Computed values

Formula & Functional & Remark & Result \\
\hline
Ccce AuSn4(010) on P21/m TiS3(10-1) & r²SCAN+rVV10 & this method failed a lab check: work of separation & work of interfacial separation 0.46 J m-2 \\
amorphous Al2Sn2O7 on monolayer WSe2 & r²SCAN & a learned potential made the glass; this method failed its lab check & ρ (insulator) 4.814 g/cm3; ε$_∞$ of the gate dielectric 3.376 \\